Formula  Symmetry  Theory  Magnetization M [μB per atom]
Ba₃AlO₄F  I4/mcm  DFT (r2SCAN)  0.00
LaPd₂Hg₃  P6/mmm  DFT (r2SCAN)  0.00
InGa₂Se₄  Imm2  r²SCAN+rVV10  0.00
Zn4SnP4  P-4m2  DFT (r2SCAN)  0.00
HfTaB₂N  R3m  DFT (r2SCAN)  0.00
ScSbSe₃  R3m  r²SCAN+rVV10  0.00
TaBe3  R-3m  DFT (r2SCAN)  0.00
Cu₂BeSiSe₄  I4̄2m  DFT (r2SCAN)  0.00